P4/mbm Ta3B2(100) on P-6m2 WC(10-10); r2SCAN+rVV10; separation work 5.32 J m-2; shortest nearest-neighbor distance across the interface 1.51 Å; contact potential difference Φ(Ta3B2) − Φ(WC) -0.84 eV
Nd2O2Se(0001) grown on Bi2Te2Se(0001); r2SCAN+rVV10; separation work 0.30 J m-2; shortest nearest-neighbor distance across the interface 3.17 Å; interface dipole potential step ΔV 0.00 eV